First-principles data

| formula | case | method | remark | O-Zn bond distance [Å] | r(O_surf–Cl_ads) [Å] |
|---|---|---|---|---|---|
| hydroxylated (0001) slab of wurtzite ZnO (bridging OH: 5.6 nm⁻²) | surface O atom (bonded to Zn, and to Cl of the adsorbate; 0.7 Å above the adsorbate-free surface's top heavy atom) beside reacted ClF3 (split into ClF2 (on O and Zn) and F (on Zn)), surface coverage 0.92 nm⁻² | r²SCAN+rVV10 | the slab has an unscreened polarization field; other products may be lower | 2.09 | 1.53 |